DFT results

Task: estimate the PET-OMat-S (machine-learned potential) result for Ni<sub>3</sub>Sn<sub>2</sub>Sb<sub>2</sub> (nickel tin antimonide) (Cm, no. 8) (-1.6% equibiaxial strain in (001)).
Answer: atomic volume 18.2 Å³/atom

Q: What does optB86b-vdW give for NaLiO<sub>2</sub> (sodium lithium oxide) (P6<sub>3</sub>/mmc, no. 194)?
A: The average electron effective mass is 1.24 m_e.

Task: estimate the PBE result for the Na-Au-Bi compound NaAu<sub>4</sub>Bi<sub>2</sub> (R-3m, no. 166).
Answer: atomic volume 22.8 Å³/atom

Q: What does PBEsol give for NaSnN (sodium tin nitride) (P6<sub>3</sub>mc, no. 186) (ε_[0001] = -2%, uniaxial)?
A: The theoretical E<sub>g</sub> (direct) is 1.362 eV.

Task: estimate the PBEsol result for the Ba-Pt-Pd compound Ba<sub>2</sub>Pt<sub>5</sub>Pd<sub>5</sub> (Cmmm, no. 65) (-2.25% equibiaxial strain in (001)).
Answer: D(E) averaged from about 0.4 eV below to about 0.4 eV above E<sub>F</sub> 0.719 states/eV per atom, E(ε) − E(0) 17.46 meV per atom and average in-plane stress (tensile positive) -6.608 GPa

Q: What does LDA give for FeNi<sub>2</sub>Ge (iron nickel germanide) (P4/mmm, no. 123) (-2% equibiaxial strain in (001)) (remark: not the ground state)?
A: The D(E) averaged from about 0.2 eV below to about 0.2 eV above E<sub>F</sub> is 0.813 states/eV per atom, the Fermi-surface average of v<sub>F</sub> is 1.770 10⁵ m/s, the spin polarisation in the vicinity of the Fermi level is -72.70 % and the largest local magnetic moment (spin contribution) is 1.914 μB.

Q: What does revPBE give for LuTlSSe (R3m, no. 160)?
A: The harmonic mean of the directional hole effective masses is 0.304 m_e.

Task: estimate the revTPSS result for NbWO<sub>5</sub> (niobium tungsten oxide) (Pmc2<sub>1</sub>, no. 26).
Answer: D(E) averaged from about 0.4 eV below to about 0.4 eV above E<sub>F</sub> 0.262 states/eV per atom